{"formula": "amorphous-phase InGaZnO4", "case": "O atom (bonded to 1 In and 2 Ga; 3.11 Å from the defect) at interstitial H (charge -1; as H on metal; nearest metals Ga at 1.6 Å, Zn at 2.9 Å, Ga at 3.2 Å, In at 3.2 Å and Ga at 3.3 Å)", "xc": "LAK on r2SCAN geometries", "remark": "such values missed their lab check; a learned potential made the glass; usually not the lowest form at this charge", "¹⁷O quadrupolar coupling constant C_Q [MHz]": -3.99}